WB (tungsten monoboride), (100)-oriented film, about 10 Å thick | PBEsol | near-Fermi-level density of states (DOS, window half-width ≈ 0.2 eV) 0.443 states/eV per atom
Pt$_{3}$Ni$_{5}$ (110) surface in P4/mmm, #123, 3.8 Å film | HSE06 (remark: doubtful) | near-Fermi-level density of states (DOS, window half-width ≈ 0.2 eV) 0.334 states/eV per atom
Sc3Zn2In in P4/mmm, (110) surface, 11.7 Å film | r²SCAN | near-Fermi-level density of states (DOS, window half-width ≈ 0.2 eV) 0.870 states/eV per atom
SrMgAgZn in R3m, #160 | BEEF-vdW | near-Fermi-level density of states (DOS, window half-width ≈ 0.2 eV) 0.576 states/eV per atom | ⟨v$_{F}$⟩ 6.250 10⁵ m/s
Sr$_{2}$TcO$_{4}$ (001) surface in I4/mmm, #139, 6.4 Å film | r²SCAN | near-Fermi-level density of states (DOS, window half-width ≈ 0.2 eV) 0.343 states/eV per atom
Nb2VAu2 in I4/mmm, (001) surface, 22.8 Å film | HSE06 | near-Fermi-level density of states (DOS, window half-width ≈ 0.2 eV) 0.617 states/eV per atom
Ti$_{2}$Pt, (100)-oriented film, about 8 Å thick, with Cu for the outermost Pt | HISS | near-Fermi-level density of states (DOS, window half-width ≈ 0.2 eV) 0.721 states/eV per atom
Hf$_{4}$TiC$_{5}$ (100) surface in I4/m, #87, 10.8 Å film | HSE06 | near-Fermi-level density of states (DOS, window half-width ≈ 0.2 eV) 0.146 states/eV per atom
WAs$_{2}$ (tungsten diarsenide) in Cmc2$_{1}$, #36, (010) slab, 11.7 Å film | LDA | near-Fermi-level density of states (DOS, window half-width ≈ 0.2 eV) 0.453 states/eV per atom
BaIr$_{2}$BAs in I4mm, #107 | LDA | near-Fermi-level density of states (DOS, window half-width ≈ 0.2 eV) 0.289 states/eV per atom
Y$_{2}$PtIn (110) surface in P4/mmm, #123, 7.5 Å film | r²SCAN (remark: doubtful) | near-Fermi-level density of states (DOS, window half-width ≈ 0.2 eV) 0.904 states/eV per atom
Ti$_{3}$Pd$_{4}$ in I4/mmm, #139 | r²SCAN | near-Fermi-level density of states (DOS, window half-width ≈ 0.2 eV) 0.906 states/eV per atom
DyAl$_{3}$, (111)-oriented film, about 7 Å thick, with La for the outermost Dy | HSE06 | near-Fermi-level density of states (DOS, window half-width ≈ 0.2 eV) 0.478 states/eV per atom | largest atomic spin magnetic moment 4.998 Bohr magnetons
BaRh$_{2}$GaAs (100) surface in I4mm, #107, 6.3 Å film | HISS | near-Fermi-level density of states (DOS, window half-width ≈ 0.2 eV) 0.557 states/eV per atom
LaHfRh$_{2}$ in P4/mmm, #123 | HSE06 | near-Fermi-level density of states (DOS, window half-width ≈ 0.2 eV) 0.716 states/eV per atom | ⟨v$_{F}$⟩ 3.915 10⁵ m/s
Sc$_{7}$Ge$_{2}$Te$_{2}$ (010) surface in Imm2, #44, 20.6 Å film | r²SCAN | near-Fermi-level density of states (DOS, window half-width ≈ 0.2 eV) 0.922 states/eV per atom